First-principles data

Q: What does hybrid DFT (HSE06) give for hexagonal SmCuSi (P6_3/mmc)?
A: The calculated band gap is 0.00 eV.

Q: What does HSE06+D3(BJ) give for a neutral W-on-Ta antisite in TaNb2WSe8 (Pmm2) (48-atom cell, from the pure elements) (remark: doubtful: it includes the strain energy of another functional's geometry)?
A: The formation energy is 0.85 eV.